First-principles data

| Compound | Symmetry | Case | Method | Remark | Result |
|---|---|---|---|---|---|
| alpha-Al2O3 | R-3c | interstitial Ni, net spin 1 μB at charge +1 and 0 μB at charge 0 | DD-r2SCAN | such values missed their lab check | E(q = +1, Req of q = 0) − E(q = +1, Req of q = +1) 2.52 eV; E(q = 0, Req of q = +1) − E(q = 0, Req of q = 0) 2.04 eV |
| Al7BN8 | Cm, #8 | point defect Nb_Al, ordered-alloy cell, site 4b, N coordination number 4, mean interatomic distance to these N atoms 1.90 Å | HSE06 | - | emission linewidth at 300 K for hole capture by the +1 charge state 0.74 eV |
| rhombohedral Bi2Te3 | - | point defect Ru_i | DD-RSH-CAM | a lower state may be missing; this method missed its lab check | minimum stable charge state 0.00 e |
| one Mn atom on free-standing pristine graphene, at 2% biaxial tension | - | - | r2SCAN+rVV10 | not checked against measurements; assumes that the spin changes freely | activation energy for penetration of the sheet from the site where it lands 7.65 eV |
| OH/H-terminated Ge(100)-(2×1) (one of each per dimer, all OH on the same side of the dimer row) | - | Br atom (no bond to the surface; accepting 2 H bonds from O) of reacted HBr (split into Br (with no bond to the surface) and H (on O)), surface coverage 0.78 nm⁻² | PBEsol ΔSCF on r2SCAN+rVV10 geometries | its lab check passed, but had no case like this; other products may be lower | EB(Br 3d5/2) (adsorbate-free surface E_vac = 0, calibrated to one experimental line) 72.51 eV |
| amorphous oxide with a metal composition of In:Ga:Zn = 4:1:1 | - | Zn atom (bonded to 4 O; 3.16 Å from the defect) at interstitial H (charge -1; as a hydroxyl; nearest metals In at 2.6 Å, In at 2.7 Å, In at 2.8 Å, Zn at 3.2 Å and In at 3.2 Å) | LAK on r2SCAN geometries | such values missed their lab check; a learned potential made the glass; it may ionize in a larger cell; metals trap two of the electrons, and in HSE06 such forms are almost never as stable as charge +1 | nuclear quadrupole coupling constant C_Q of ⁶⁷Zn 17.0 MHz |
| decomposition of surface-bound HCOOH to surface-bound HCOO and hydrogen adatom on Pt(111) | - | - | harmonic transition-state theory on optB88-vdW//rev-vdW-DF2 | the same calculation in rev-vdW-DF2 missed its lab check on barriers | log10 of the rate constant of the forward reaction in s⁻¹ at 200 °C 8.2; log10 of the rate constant of the forward reaction in s⁻¹ at 300 °C 9.0; log10 of the rate constant of the forward reaction in s⁻¹ at 400 °C 9.5; log₁₀(k_−1/s⁻¹), reverse step, per site with θ = 1 for each reacting adsorbate, T = 300 °C 8.3; log10 of the reactive sticking coefficient at 300 °C -2.0 |
| adsorbate-free Rh(111) surface | - | ordered monolayer of the phosphonic acid C4H11O3P (R-PO(OH)2 → RPO3* + H2, R = butyl) | rev-vdW-DF2 | not checked against measurements; a small difference, which magnifies errors | ΔE per added molecule (3.22 → 4.02 molecules/nm², ΔE < 0 favorable) -0.9 eV; ΔE per added molecule (4.02 → 4.60 molecules/nm², ΔE < 0 favorable) -0.9 eV |
| amorphous oxide with a metal composition of In:Ga:Zn = 1:2:1 | - | In atom (with a share of the trapped electrons; neighbours O at 2.14, 2.25, 2.35, 2.54 and 2.54 Å; nearest metal Ga at 2.70 Å; 3.58 Å from the defect) at interstitial H (charge -1; as a hydroxyl; nearest metals Zn at 2.5 Å, Zn at 2.5 Å, Ga at 2.6 Å, Ga at 2.6 Å and Ga at 2.9 Å) | r2SCAN | such values missed their lab check, which had only other elements; a learned potential made the glass; metals trap two of the electrons, and in HSE06 such forms are almost never as stable as charge +1; includes a lasting rearrangement of the glass | ¹¹⁵In quadrupolar coupling constant C_Q -457 MHz; ηQ 0.16 |
| fluorinated bixbyite Y2O3(111), with 3.1 bridging F per nm² | - | O atom (in ClMoO2; bonded to Mo) of reacted MoO2Cl2 (split into ClMoO2 (on O and Y) and Cl (on Y)), coverage 0.52 per nm² | r2SCAN on r2SCAN+rVV10 geometries | other products may be lower; less sure, as electrons probably drifted into a level that the hole pulls down | Bader charge of O with the core hole (hole charge included) -0.52 e; change in adsorbate Bader electron population from the ground state to the core-hole state (overestimates electron transfer) 0.37 |
| ZnO | - | v_O-S_O, charge +1, spin 1/2, about Cs symmetry, nucleus: O with 4 Zn at 1.93 to 2.00 Å, 1.93 Å from the atom with the most spin, mean of 2 alike | r2SCAN on HSE06 geometries | this charge is never the stable one; in a test radical the isotropic part was over 25% off the all-electron value | isotropic hyperfine interaction with the oxygen-17 nucleus -12.7 MHz; ¹⁷O dipolar hyperfine coupling T (A∥ = a_iso + 2T) -4.58 MHz |
| NiSi2 | Fm-3m | Bi migration by the vacancy mechanism, on Si's site, paired with a vacancy of Si | r2SCAN | this method missed its lab check; an upper bound | extrinsic diffusion activation energy (fixed vacancy concentration) 0.70 eV |